First-principles data

1. body-centered tetragonal C, F(i)×, 32 atoms per supercell: DFT-LDA (remark: doubtful: the moment doesn't fit the electron count, so bands are partly filled on this k-mesh) cell spin magnetic moment 0.562 μB, highest spin magnetic moment among all atomic sites 0.056 μB
2. In6P3SbAs2 (P31m), O(P), 1/9 substitution: DFT (PBEsol) (remark: doubtful) cell spin magnetic moment 0.179 μB, highest spin magnetic moment among all atomic sites 0.005 μB
3. Y2PF3 (Cmmm), C(P), 1/4 substitution: optB88-vdW cell spin magnetic moment 0.999 μB, highest spin magnetic moment among all atomic sites 0.342 μB
4. CaFeP2O7 (P-1), As(P) (site 1 of 2), 1/8 substitution: DFT (PBEsol) cell spin magnetic moment 16 μB, highest spin magnetic moment among all atomic sites 3.376 μB
5. Y3Sc2Al2N7 (R3m), O(N) (site 2 of 7), 1/21 substitution: DFT (PBE) (remark: doubtful) cell spin magnetic moment 0.348 μB, highest spin magnetic moment among all atomic sites 0.026 μB
6. B1 MgSe, P(Se), 1/27 substitution: LAK cell spin magnetic moment 1 μB, highest spin magnetic moment among all atomic sites 0.212 μB
7. In2Al2Se3Te3, neutral Te-on-In antisite (5-fold site) in a sheet, 20-atom cell: DFT (PBEsol) (remark: doubtful) cell spin magnetic moment 0.333 μB, highest spin magnetic moment among all atomic sites 0.062 μB
8. CdI2-type MgBr2 (P-3m1), S(Br), (0001)-oriented, in-plane biaxial strain of -0.5%, 1 of 18 sites doped: PBE+D3(BJ) cell spin magnetic moment 1 μB, highest spin magnetic moment among all atomic sites 0.393 μB
9. ordered Ga0.25Al0.75As (P-4m2), Ni(Ga), 1/4 substitution: DFT (PBE) (remark: doubtful: the moment doesn't fit the electron count, so bands are partly filled on this k-mesh) cell spin magnetic moment 1.592 μB, highest spin magnetic moment among all atomic sites 0.702 μB
10. LuBi2O4Cl (P4/mmm), Ti(Bi), 12.5% Ti-doped: DFT-LDA cell spin magnetic moment 0.925 μB, highest spin magnetic moment among all atomic sites 0.611 μB
11. β-Si3N4, V(N)× (site 1 of 2), 42 atoms per supercell: DFT (PBE) cell spin magnetic moment 0.999 μB, highest spin magnetic moment among all atomic sites 0.104 μB
12. ordered Si0.375Ge0.625 (P3m1), P(Ge) (site 3 of 5), 5% P-doped: r²SCAN+rVV10 (remark: doubtful) cell spin magnetic moment 0.000 μB, highest spin magnetic moment among all atomic sites 0.000 μB
13. SnSi4C5 (P3m1), neutral C interstitial, 30-atom cell: DFT (PBE) cell spin magnetic moment 2 μB, highest spin magnetic moment among all atomic sites 0.795 μB
14. ε-GaTe, P(Te) (site 1 of 2), 1/16 substitution: DFT-LDA (remark: doubtful) cell spin magnetic moment 0.248 μB, highest spin magnetic moment among all atomic sites 0.014 μB
15. ordered Cd0.5Zn0.5C2N2S2 (I-4), N(S)×, 28 atoms per supercell: DFT (PBEsol) cell spin magnetic moment 1 μB, highest spin magnetic moment among all atomic sites 0.355 μB
16. ordered Mg0.25Zn0.75O (Pm), N(O) (site 3 of 4), 12.5% N-doped: vdW-DF-C09 cell spin magnetic moment 0.986 μB, highest spin magnetic moment among all atomic sites 0.515 μB
17. MnO (R-3m), Cl(O), 1/14 substitution: DFT (r2SCAN) (remark: doubtful) cell spin magnetic moment 0.001 μB, highest spin magnetic moment among all atomic sites 4.183 μB
18. ordered Na0.5Li0.5NbO3 (R3), Ti(Nb) (site 1 of 2), 25% Ti-doped: PBE+U cell spin magnetic moment 1 μB, highest spin magnetic moment among all atomic sites 0.187 μB
19. θ-Al2O3 (C2/m), neutral H interstitial, 30-atom cell: BLYP cell spin magnetic moment 1 μB, highest spin magnetic moment among all atomic sites 0.510 μB
20. YNiO3 (Pnma), neutral Y vacancy, 40-atom cell: PBE+U cell spin magnetic moment 5 μB, highest spin magnetic moment among all atomic sites 1.126 μB
21. GaAl5P6 (Cm), neutral Al vacancy (site 2 of 5), 36-atom cell: DFT-LDA (remark: doubtful: the moment doesn't fit the electron count, so bands are partly filled on this k-mesh) cell spin magnetic moment 1.207 μB, highest spin magnetic moment among all atomic sites 0.146 μB
22. InGaSeTe (P-6m2), As substituting for Te, 1 in 8: PBE+D3 (remark: doubtful: the moment doesn't fit the electron count, so bands are partly filled on this k-mesh) cell spin magnetic moment 0.555 μB, highest spin magnetic moment among all atomic sites 0.085 μB
23. tetragonal SrTiO3 (I4/mcm), Ta(Ti), 1/8 substitution: r²SCAN+rVV10 (remark: doubtful) cell spin magnetic moment 0.481 μB, highest spin magnetic moment among all atomic sites 0.080 μB
24. CuGaTi2O6 (R3), Hg(Ga), 1/4 substitution: DFT (PBE) cell spin magnetic moment 1 μB, highest spin magnetic moment among all atomic sites 0.243 μB